Computed values

With MS-B86bl, we obtain for Sc2RhGa8 (space group P4/mmm, tetragonal) a density of states within about 0.4 eV of the Fermi level of 0.326 states/eV per atom.
Calculations on a neutral Rh-site vacancy (4-fold site) in CaRh2Ge2 (space group P4/nmm, tetragonal) (30-atom supercell) with HISS yield a density of states within about 0.4 eV of the Fermi level of 0.326 states/eV per atom.
Calculations on a Pd atom occupying a Cu lattice site in L12-ordered Au3Cu (1 out of 8) with HISS yield a density of states within about 0.4 eV of the Fermi level of 0.222 states/eV per atom.
Calculations on ZrSnS3Se (space group P1, triclinic) with r²SCAN yield a density of states within about 0.4 eV of the Fermi level of 0.115 states/eV per atom.
With SG4, we obtain for a Sb atom occupying a Ta lattice site in hexagonal TaSi2 (x_Sb = 16.7%) a density of states within about 0.4 eV of the Fermi level of 0.273 states/eV per atom.
Calculations on a neutral Tl-on-Ag antisite in PdAgTl2Cl6 (space group Fm-3m) (40-atom cell) with HSE yield a density of states within about 0.4 eV of the Fermi level of 0.213 states/eV per atom.
Calculations on a P atom occupying a C lattice site in V3SiC (space group Cmcm, orthorhombic) (1 out of 6) with rev-vdW-DF2 yield a density of states within about 0.4 eV of the Fermi level of 0.683 states/eV per atom.
With GGA-PBEsol, we obtain for Sn5Si3C4Ge4 (space group Cm, monoclinic) a density of states within about 0.4 eV of the Fermi level of 0.104 states/eV per atom and an energy of mixing from Si2CGe and Sn2CGe in the Pmc21 structure of -34.18 meV/atom.
With HSE, we obtain for a neutral Ag-site vacancy in CaLa2Ag6 (space group P6/mmm, hexagonal) (27-atom supercell) a density of states within about 0.4 eV of the Fermi level of 0.581 states/eV per atom.
With r²SCAN, we obtain for LaPdGa4 (space group Cmcm, orthorhombic) a density of states within about 0.4 eV of the Fermi level of 0.307 states/eV per atom.
With r²SCAN+rVV10, we obtain for a Mo atom occupying a Zr lattice site in MnFeZrSi2 (space group I-4m2, tetragonal) (1 out of 5) a density of states within about 0.4 eV of the Fermi level of 0.445 states/eV per atom, a spin polarisation near the Fermi level of 9.14 %, a net spin moment of the cell of 25.51 μB and a largest spin moment on one atom of 2.881 μB.
With r²SCAN+SOC, we obtain for P substituting for Te (site 1 of 2) in Pd13Te3 (space group Fd-3m) (1 in 6) a density of states within about 0.4 eV of the Fermi level of 0.566 states/eV per atom.